Simulation summary

[HSE06 ΔSCF on r²SCAN geometries] amorphous oxide of In and Zn in the atomic ratio 2:1, O atom (of those within 4 Å) whose 1s level changes most at an O vacancy holding one H (charge +1) (remark: not checked against measurements; a learned potential made the glass; without the cell's charged background, about 0.2 eV higher per unit of positive charge; some sites include a lasting rearrangement of the glass): mean O 1s binding energy of 6 sites minus that of all O atoms in the defect-free film = 0.11 eV, Eb(O 1s, lowest of 6 sites) − Eb(O 1s, defect-free film mean) = -0.29 eV, O 1s core-level binding energy shift relative to the O average in the defect-free film (maximum over 6 sites) = 0.62 eV
[PBE0-D3(BJ)//ωB97X-D3(BJ)] gas-phase ligand exchange InCp + AlCl3 → InCl + AlCpCl2 (remark: not checked against measurements): heat of reaction ΔH at 298 K = 16.8 kJ mol⁻¹
[r²SCAN + a Boltzmann size-effect model] B2 AuZn [Pm-3m, no. 221], (001) single crystal, in-plane transport perpendicular to [100], fully diffuse surface scattering (p = 0) (remark: not checked against measurements; its bulk resistivity comes from a calculation that missed its lab check; the phonons aren't converged; the lattice has imaginary phonons at 295 K in one or more functionals): line resistivity at 295 K (5 nm CD, aspect ratio 1) = 28.5 μΩ cm, line resistivity at 295 K (10 nm CD, aspect ratio 1) = 19.9 μΩ cm, line resistivity at 295 K (20 nm CD, aspect ratio 1) = 15.2 μΩ cm
[CCSD(T)//ωB97X-D3(BJ)] polar dissociation of an isolated SnO(OH) molecule to SnO⁺ and OH⁻ by electron impact (remark: not checked against measurements): thermodynamic threshold (T = 0 K) = 9.75 eV
[r²SCAN ΔSCF on r²SCAN+rVV10 geometries] Ru(0001) (clean surface), C atom (bonded to H and 2 C, and to Ru of the surface) of intact adsorbed hexafluoroacetylacetone (enol), adsorbed at an areal density of 0.99/nm² (remark: not checked against measurements): core-level C 1s binding-energy shift (relative to C bonded to H and 2 C in gaseous Hhfac, after adding the adsorbate-free surface's work function) = -2.40 eV, initial-state part of the C 1s shift (relative to C bonded to H and 2 C in gaseous Hhfac, after adding the adsorbate-free surface's work function) = 0.69 eV, final-state (screening) part of the C 1s shift (relative to C bonded to H and 2 C in gaseous Hhfac, after adding the adsorbate-free surface's work function) = -3.09 eV
[scalar-relativistic CCSD(T)] two-atom system of uncharged Be and Mn in free space, collision: head-on, energy: CM frame, electronic state: lowest found (remark: not checked against measurements): classical turning point at 1 eV = 2.099 angstrom, classical turning point at 10 eV = 1.168 angstrom, classical turning point at 30 eV = 0.900 angstrom, classical turning point at 100 eV = 0.666 angstrom, classical turning point at 300 eV = 0.463 angstrom, classical turning point at 1000 eV = 0.2878 angstrom
[rev-vdW-DF2] CCCCC* dissociation into CCCC* and C* on the Al-terminated RuAl(100) surface (remark: this method missed its lab check; a much lower path may exist): activation barrier relative to the adsorbed reactant = 2.02 eV
[harmonic transition-state theory on r²SCAN+rVV10//rev-vdW-DF2] the reaction MoF6* + SiH3* → MoF5* + SiH3F* on Mo(110) (remark: the same calculation in rev-vdW-DF2 missed its lab check on barriers; only an estimate, as no saddle converged): 300 °C reverse rate constant per site at unit coverages, log10(k/s⁻¹) = -14.9
[RPA@PBEsol//r²SCAN+rVV10] MoO2Cl2 adsorbed on Si(100)-(2×1), with one H on each dimer atom, coverage 0.85 per nm², intact (remark: not checked against measurements; at best metastable, as a reacted form is lower in r2SCAN+rVV10): E_ads (negative for stable adsorption) = -0.35 eV
[HSE06 (relaxed in HSE06)] N on O's site in amorphous InGaZnO4, at an O site originally bonded to Ga at 1.83 Å, In at 2.11 Å, In at 2.18 Å, In at 2.27 Å (remark: a learned potential made the glass; not checked against measurements, and a related check on crystals missed; the RPA puts such levels lower in energy; one site in one model): charge-state transition level (+/-) under the CBM = 0.94 eV
[r²SCAN] In-Ga-Zn oxide (amorphous, 2:1:3 metal atomic ratio), O atom (bonded to 3 In and 1 Ga; 3.55 Å from the defect) at an O vacancy holding two H (charge +2; as one H on metal and a hydroxyl; the missing O was bonded to 1 In and 2 Zn; nearest metals Zn at 1.9 Å, In at 2.2 Å, Zn at 2.4 Å, In at 3.1 Å and Zn at 3.6 Å) (remark: not checked against measurements; a learned potential made the glass; without the cell's charged background, about 0.2 eV higher per unit of positive charge; with the core hole its sign may differ): O 1s binding energy shift without final-state effects, relative to the O average in the defect-free film = 0.52 eV, initial-state chemical shift of the O 1s XPS binding energy from the same atom's defect-free value = 0.22 eV
[ωB97X-D3(BJ)] gaseous Bi(OMe), name: methoxobismuth: Hirshfeld charge on Bi = 0.26 e, Hirshfeld charge of the OMe group = -0.26 e, Hirshfeld Nα − Nβ for the Bi atom = 1.85, OCH3 group spin population (Hirshfeld) = 0.15
[ωB97X-D3(BJ)] gaseous RuCl2Br2, name: dibromodichlororuthenium: Hirshfeld charge on Ru = 0.45 e, Hirshfeld net atomic charge on each chlorine = -0.13 e, Hirshfeld net atomic charge on each bromine = -0.09 e
[r²SCAN-D4//PBE0-D3(BJ)] gas-phase reaction [BH2(NEt2)]2 → 2 BH2(NEt2) (remark: not checked against measurements): dissociation enthalpy (T = 298 K) = 82.4 kJ mol⁻¹
[GGA-PBEsol] copper (Cu) [Fm-3m, no. 225], kink in the [011]-oriented step on the (100) surface, for the copper atom having 11 neighbors in a 3.03 Å radius, on the unreconstructed high-index (11 -2 1) face with one kink every 7.6 Å and 9.3 Å wide terraces: z − z_bulk (z along the outward normal of the vicinal surface) = 0.02 angstrom, average bond length change relative to bulk = -0.4 %, εd − EF (occupied states only) = -2.83 eV
[LDA] rutile phase of TiO2, (101) film at -2% biaxial strain, space group P21/c, the ideal rutile cell's axes (remark: the same calculation in PBEsol on the r2SCAN+rVV10 structure missed its lab check): a-axis high-frequency permittivity ε∞ = 7.61, high-frequency dielectric constant along b = 7.52, ε^∞_cc = 8.76
[LDA] polar orthorhombic (Pca21) Hf0.5Zr0.5O2 with Y on 6.25% of the cation sites and compensating vacancies on 1.56% of the O sites, (001)-oriented film, ε = 0% (biaxial), one Hf15Zr15Y2O63 special quasirandom structure, monodomain, x1 along the long cell axis, x3 along P referenced to fluorite (remark: not checked against measurements): C44 = 85 GPa, C55 = 85 GPa, C66 = 121 GPa
[RPBE + Boltzmann transport] LiAg2Ge [Fm-3m, no. 225] (remark: the same calculation in r2SCAN missed its lab check): phonon-limited electron mean free path at 295 K, calculated as ρλ divided by the phonon-limited resistivity = 8.44 nm, current-weighted electron MFP at 295 K = 8.68 nm
[PBE0-D3(BJ) on r²SCAN+rVV10 geometries] amorphous phase of SiO2, reaction Si-O + HF → Si-F + H-O of one molecule with one Si-O bond, one bond chosen as representative, 1.63 Å long, coordination 4 O at the attacked Si and 2 Si at the leaving O, angle at that O 126° (remark: a learned potential made the glass; the highest of 2 saddles): calculated Γ-point band gap of the cell at the transition state = 8.09 eV
[r²SCAN+rVV10] isolated K atom on a suspended pristine 1H-MoTe2 monolayer, transition state for permeation through the layer: distortion energy of the sheet = 5.18 eV
[rev-vdW-DF2] CCCCC(ads) → CCC(ads) + C2(ads) on NbSi2(10-12) with Si termination (remark: not checked against measurements; the surface itself rearranges): reaction energy for separately adsorbed reactants and products = -0.31 eV
[DD-r²SCAN] gallium(III) nitride (GaN), vacancy–vacancy defect pair (V(N)–V(Ga)), spin magnetic moments of 1 and 0 μB in charge states -1 and -2, respectively (remark: such values missed their lab check): relaxation energy in charge state -1, from the equilibrium geometry of charge state -2 = 0.60 eV, electron–phonon coupling strength (Huang–Rhys factor) in charge state -1, from the geometry of charge state -2 = 14, effective vibrational energy ħΩ of the charge -1 state along the -1/-2 configuration coordinate = 37 meV, relaxation energy in charge state -2, from the equilibrium geometry of charge state -1 = 0.67 eV, electron–phonon coupling strength (Huang–Rhys factor) in charge state -2, from the geometry of charge state -1 = 15, effective vibrational energy ħΩ of the charge -2 state along the -1/-2 configuration coordinate = 40 meV
[rev-vdW-DF2] free-standing single layer of 1T-SnS2 with one adsorbed tin atom (remark: depends on the cell's size; not checked against measurements): charge-neutral formation energy, α-Sn reference = 0.20 eV, formation energy in charge state 0 with the chemical potentials at the Sn-rich limit = 0.20 eV, formation energy in charge state 0 with the chemical potentials at the S-rich limit = 1.31 eV
[r²SCAN on r²SCAN+rVV10 geometries] unsupported (110) nanosheet comprising 6 cationic layers of t-HfO2 (P42/nmc), indexing cell 3.6 Å × 3.6 Å × 5.2 Å, O-to-NH substitution density of 1 per 26 Å² per side (remark: not checked against measurements): ΔE_bulk of the parent phase relative to the m-phase (P21/c) = 147.5 meV per cation
[r²SCAN] NiAl [Pm-3m], Na migration by the vacancy mechanism, on Ni's site, paired with a vacancy of Ni (remark: not checked against measurements; an upper bound; activation energies built on it missed their lab check): migration energy for three-dimensional diffusion = 2.88 eV, highest transition-state energy among the impurity hops, referenced to the ground-state impurity–vacancy complex = 1.20 eV
[rev-vdW-DF2] W in place of one Ir atom 4.4 Å below the Ir(111) surface: vertical position of W above the clean surface's outermost atoms = -4.39 angstrom, deviation of the tungsten atom from the regular lattice position = 0.01 angstrom, nearest W–Ir separation = 2.70 angstrom, Bader charge on W = 1.22 e, maximum relaxation distance of any host atom = 0.04 angstrom
[r²SCAN ΔSCF] diamond (carbon), hydrogen–tin defect pair (H(i)–Sn(C)), charge +1, atom: Sn with 7 C at 1.88 to 2.57 Å, part of the defect (remark: such values missed their lab check, which had only other elements): Sn 3d core-level shift with respect to Sn_C in the 0 charge state = 1.81 eV, initial-state term of ΔEB(Sn 3d) (reference: Sn on the C site, defect charge 0) = 1.78 eV, core-hole screening contribution to the Sn 3d binding-energy shift with respect to substitutional Sn_C with charge 0 = 0.03 eV
[HSE06-D3(BJ)//r²SCAN+rVV10] AlN(10-10) with each surface Al terminated by one F and each surface N by one H, etch step *AlF + *N + HF(g) + HF(g) → *AlF-F + *N-H + HF(g) (HF splitting its H-F bond over AlF and N, with a second HF as the proton's relay), 0.93 nm² supercell (remark: not checked against measurements; a higher saddle may lie on the way; the saddle covers only a later part of the step; the saddle covers only part of the step): reverse barrier height (from an intermediate state) = 0.99 eV
[scalar-relativistic r²SCAN] two-atom system of uncharged Ni and La in free space, for the lowest-energy unrestricted determinant found: Nα − Nβ at R = 0.7 Å = 3, Nα − Nβ at R = 0.8 Å = 1, Nα − Nβ at R = 0.9 Å = 1, Nα − Nβ at R = 1 Å = 1, Nα − Nβ at R = 1.1 Å = 1, Nα − Nβ at R = 1.2 Å = 1
[r²SCAN-D4//ωB97X-D3(BJ)] gas-phase dissociative ionization e⁻ + MoO(Me-amd) → MoO⁺ + Me-amd + 2 e⁻, Me-amd: N,N'-dimethylacetamidinato (remark: not checked against measurements; a ground state's spin is unsure): thermodynamic threshold (T = 0 K) = 12.06 eV
[RPBE//rev-vdW-DF2] dissociation of adsorbed Mo(NH2)F into adsorbed Mo(NH2) and F on Mo/N-terminated β-Mo2N(001) (remark: the program warned about an electronic state): activation barrier relative to the adsorbed reactant = 1.13 eV
[HSE] monoclinic gallium(III) oxide, hydrogen–iron defect pair (H(i)–Fe(Ga)), charge +1, spin 5/2, on the Ga site with 6 O at a mean 2.00 Å, about Cs symmetry, nucleus: H with 1 O at 1.05 Å, part of the defect, 2.49 Å from the atom with the most spin: smallest-magnitude principal value of the ¹H hyperfine tensor = -4.22 MHz, median-magnitude eigenvalue of A(¹H) = -5.25 MHz, strongest principal component of the ¹H hyperfine interaction = 8.90 MHz